Simulation summary

| Formula | Space group | Case | Method | Lattice constant a [Å] | Lattice constant c [Å] | Mean distance from the doped site to its 4 nearest neighbours [Å] | Change in volume per atom [%] |
|---|---|---|---|---|---|---|---|
| tetragonal La2Rh3CuAl4 | P-4m2, #115 | Mn_Rh center (4-fold site), 1-in-12 replacement | DFT-r2SCAN | 4.265 | 10.44 | 2.584 | 0.656 |